r2SCAN with spin-orbit coupling gives GaSeBr in P6₃mc a r²SCAN-calculated overall uniaxial share of spin polarisation at the conduction band edge of 50 % and a valence-band-edge valley splitting calculated with r²SCAN of 0.000 meV.

r2SCAN with spin-orbit coupling gives wurtzite-derived Mg2SbN3 in Cmc21 a r²SCAN-calculated overall uniaxial share of spin polarisation at the conduction band edge of 64 % and a valence-band-edge valley splitting calculated with r²SCAN of 0.000 meV.

r2SCAN with spin-orbit coupling predicts that PbLa₃BiO₄(SO₄)S₂ in Cc has a r²SCAN-calculated overall uniaxial share of spin polarisation at the conduction band edge of 93 % and a valence-band-edge valley splitting calculated with r²SCAN of 0.000 meV.